DFT results

We ran r²SCAN on In2AuNi (P4/mmm) (at p = 10 GPa) (remark: without LO-TO splitting) and found that its highest-frequency Γ mode without LO–TO splitting is 186 1/cm.
We ran rev-vdW-DF2 on CdSr2Br6 (P-31m) (at p = 1.5 GPa) (remark: without LO-TO splitting) and found that its highest-frequency Γ mode without LO–TO splitting is 165 1/cm.